DFT results

[DFT (PBE)] TaAl2B6 (R-3m, no. 166) (remark: doubtful: the cell and its end members may not have kept one structure): formation energy referenced to the P6/mmm phases of AlB2 and TaB2 = 24.76 meV per atom